Computed values

- AlBP2, Si-for-Al substitution (Si(Al)) in a sheet, 1 in 8: GGA-PBEsol electron affinity 3.8 eV
- BaTlSiH in P3m1, No. 156, (11-20) slab, 11.3 Å film: HSE06@PBE electron affinity 3.2 eV
- SnSiO4, (100) film, about 9 Å thick (on the ordered crystal's own axes): WC electron affinity 5.6 eV
- LaAgOS in P4/nmm, (100) surface, 8.2 Å film: PBE+D3(BJ) electron affinity 2.7 eV
- AlGa5P6 in Cm, No. 8, (010) slab, 11.7 Å film: GGA-PBE electron affinity 4.2 eV
- MnBi2Te4 in R-3m, sheet, 2 layers: TPSS electron affinity 4.0 eV
- hexagonal-diamond Ge in P63/mmc, (11-20) surface, 6.0 Å film, hydrogen-capped: r²SCAN electron affinity 2.9 eV
- Cs2MgCdBr6 in P-3m1, No. 164, (10-10) slab, 19.7 Å film: GGA-PBEsol electron affinity 2.5 eV
- SiO2, (0001) film, about 7 Å thick, with S for the outermost O: GGA-PBE electron affinity 4.3 eV
- corundum-type In2O3 in R-3c, No. 167, (0001) slab, 4.9 Å film: GGA-PBEsol electron affinity 4.4 eV [measured: In2O3 (Ia-3): electron affinity 4.45 eV]
- delta-GaSe in P6_3mc, No. 186, sheet, 1 layer: r²SCAN+D3(BJ)-ATM electron affinity 3.5 eV [measured: GaSe (phase not stated): electron affinity 3.35 eV]
- Na2LiCo3O6 in C2/m, No. 12, (100) slab, 12.6 Å film: GGA-PBE electron affinity 2.5 eV
- tetragonal ZnP2, (001) slab, 13.8 Å film: GGA-PBEsol electron affinity 3.6 eV
- LiO4Br, Cl-for-Br substitution (Cl(Br)) in a sheet, 1 in 4: HSE06 electron affinity 4.1 eV
- wurtzite MgSe in P6_3mc, No. 186, (11-20) slab, 4.2 Å film: r²SCAN electron affinity 2.9 eV
- Sb2Se2Te in R3m, sheet, 1 layer: LDA (remark: doubtful) electron affinity 4.8 eV
- wurtzite AlAs in P6_3mc, No. 186, (10-10) slab, 13.8 Å film: LDA electron affinity 4.1 eV [measured: AlAs (F-43m): electron affinity 3.5 eV (approximate value)]
- c-BAs, (110) slab, 15.3 Å film: GGA-PBE electron affinity 4.8 eV
- alpha-PbO2-type GeO2 in Pbcn, No. 60, (100) slab, 4.3 Å film: r²SCAN electron affinity 5.8 eV
- Sb4Se3Te3 in C2/m, No. 12, (010) slab, 8.3 Å film: GGA-PBEsol electron affinity 4.1 eV
- rock-salt SrS in Fm-3m, No. 225, (001) slab, 11.8 Å film: r²SCAN electron affinity 1.9 eV
- thortveitite-type Mg2As2O7 in C2/m, No. 12, (110) slab, 10.2 Å film: GGA-PBEsol electron affinity 4.2 eV
- TiS3 in P2_1/m, No. 11, sheet, 1 layer: r²SCAN+D3(BJ) electron affinity 5.0 eV
- ZnSnSb2, (110) film, about 9 Å thick: PBE+D3 electron affinity 4.4 eV
- As4S3Se3 in Cm, sheet, 2 layers: LDA (remark: doubtful) electron affinity 4.5 eV
- SiS2 in P21/c, sheet, 2 layers: PBEsol+D3 electron affinity 3.4 eV
- ScAlO3 in C2/m, (001) surface, 19.2 Å film: GGA-PBE electron affinity 2.2 eV
- Al2PSb in P3m1, No. 156, (11-20) slab, 18.4 Å film: r²SCAN+D3(BJ) electron affinity 3.8 eV
- CsKSe in F-43m, (110) surface, 5.7 Å film: WC electron affinity 1.3 eV
- CdZnTe2 in P3m1, (11-20) surface, 8.8 Å film: PBE0@PBE electron affinity 3.0 eV
- SnTiO4 in I4_1md, No. 109, (110) slab, 9.5 Å film: GGA-PBE electron affinity 5.5 eV
- GaAlNP in P3m1, (11-20) surface, 8.6 Å film: HSE06 electron affinity 3.5 eV